r2SCAN+rVV10 run on amorphous Si47Al25Zn16La12 oxide (remark: a learned potential made the glass) finished: electronic dielectric constant εel = 2.73, ε(0) = 8.35
r²SCAN run on Cu58Zr42 metallic glass (remark: a learned potential made the glass) finished: specific heat capacity in the harmonic approximation at 100 K = 0.229 kJ/(kg K), specific heat capacity in the harmonic approximation at 150 K = 0.278 kJ/(kg K), specific heat capacity in the harmonic approximation at 200 K = 0.299 kJ/(kg K), specific heat capacity in the harmonic approximation at 250 K = 0.310 kJ/(kg K), specific heat capacity in the harmonic approximation at 300 K = 0.317 kJ/(kg K), specific heat capacity in the harmonic approximation at 400 K = 0.323 kJ/(kg K)